Calculated properties

Y3Ru2Cu (space group No. 123) by r2SCAN -> reflectivity for light of wavelength 450 nm 42 %, reflectivity for light of wavelength 550 nm 56 %, reflectivity for light of wavelength 633 nm 53 %, reflectivity for light of wavelength 650 nm 53 %
La3Ir2In4 (space group P-6) by r2SCAN -> reflectivity for light of wavelength 450 nm 52 %, reflectivity for light of wavelength 550 nm 55 %, reflectivity for light of wavelength 633 nm 54 %, reflectivity for light of wavelength 650 nm 54 %
Ca3PtGe3 (space group No. 12) by r2SCAN -> reflectivity for light of wavelength 450 nm 44 %, reflectivity for light of wavelength 550 nm 40 %, reflectivity for light of wavelength 633 nm 38 %, reflectivity for light of wavelength 650 nm 37 %
Rh6Ge2Si (space group No. 189) by r2SCAN -> reflectivity for light of wavelength 450 nm 52 %, reflectivity for light of wavelength 550 nm 55 %, reflectivity for light of wavelength 633 nm 64 %, reflectivity for light of wavelength 650 nm 64 %
C24H12Cl4N4O2S8 (space group No. 2) by r2SCAN+rVV10 -> reflectivity for light of wavelength 450 nm 18 %, reflectivity for light of wavelength 550 nm 17 %, reflectivity for light of wavelength 633 nm 14 %, reflectivity for light of wavelength 650 nm 13 %
Hf3Pd7 (space group No. 12) by r2SCAN -> reflectivity for light of wavelength 450 nm 51 %, reflectivity for light of wavelength 550 nm 48 %, reflectivity for light of wavelength 633 nm 49 %, reflectivity for light of wavelength 650 nm 49 %
Y2PtAl8 (space group No. 123) by r2SCAN -> reflectivity for light of wavelength 450 nm 58 %, reflectivity for light of wavelength 550 nm 55 %, reflectivity for light of wavelength 633 nm 54 %, reflectivity for light of wavelength 650 nm 54 %
Sc3IrIn2 (space group Cmmm) by r2SCAN -> reflectivity for light of wavelength 450 nm 47 %, reflectivity for light of wavelength 550 nm 48 %, reflectivity for light of wavelength 633 nm 50 %, reflectivity for light of wavelength 650 nm 50 %
Ni4Al3Si (space group No. 123) by r2SCAN -> reflectivity for light of wavelength 450 nm 49 %, reflectivity for light of wavelength 550 nm 45 %, reflectivity for light of wavelength 633 nm 37 %, reflectivity for light of wavelength 650 nm 36 %
HfNb8 (space group No. 12) by r2SCAN -> reflectivity for light of wavelength 450 nm 54 %, reflectivity for light of wavelength 550 nm 52 %, reflectivity for light of wavelength 633 nm 56 %, reflectivity for light of wavelength 650 nm 59 %
L21 Ni2ZrGa by r2SCAN -> reflectivity for light of wavelength 450 nm 45 %, reflectivity for light of wavelength 550 nm 44 %, reflectivity for light of wavelength 633 nm 49 %, reflectivity for light of wavelength 650 nm 47 %
PuIn (space group No. 123) by r2SCAN -> reflectivity for light of wavelength 450 nm 56 %, reflectivity for light of wavelength 550 nm 58 %, reflectivity for light of wavelength 633 nm 58 %, reflectivity for light of wavelength 650 nm 58 %